Simulation summary

Q: What does r2SCAN give for a neutral v_Fe center in L12 Pd3Fe (Pm-3m, no. 221) (Fe-rich)?
A: The energy of formation is 1.60 eV.

Task: estimate the r2SCAN result for a neutral v_Al center in AlPd2Eu (Pnma, no. 62) (Al-rich).
Answer: energy of formation 1.97 eV

Task: estimate the r2SCAN result for a neutral v_Ti center in geikielite (TiMgO3) (R-3, no. 148) (Ti-rich).
Answer: energy of formation 14.10 eV

Task: estimate the r2SCAN result for a neutral O vacancy in Sc2IrO6 (P42/mnm) (O-rich).
Answer: energy of formation 2.81 eV

Q: What does r2SCAN give for a neutral v_O center in manganotapiolite (Ta2MnO6) (O-rich)?
A: The energy of formation is 6.59 eV.

Task: estimate the r2SCAN+rVV10 result for a neutral N vacancy in LaCr4N4 (I4/m) (N-rich).
Answer: energy of formation 2.49 eV

Q: What does r2SCAN give for a neutral v_O center in Al2CoO4 spinel (O-rich)?
A: The energy of formation is 6.44 eV.

Task: estimate the r2SCAN result for a neutral v_S center in Ba2GeS4 (P21/m, no. 11) (S-rich).
Answer: energy of formation 1.97 eV

Q: What does r2SCAN+rVV10 give for a neutral v_Ag center in ScAgSe2 (R3m, no. 160) (Ag-rich)?
A: The energy of formation is 0.43 eV.

Task: estimate the r2SCAN result for a neutral O vacancy in RbEr(SeO3)Cl2 (P21/c) (O-rich).
Answer: energy of formation 3.08 eV

Q: What does r2SCAN give for a neutral v_Al center in AlAgTe2 (I-42d, no. 122) (Al-rich)?
A: The energy of formation is 3.39 eV.

Q: What does r2SCAN+U give for a neutral v_O center in CrFeMgO4 (P4122, no. 91) (O-rich)?
A: The energy of formation is 5.15 eV.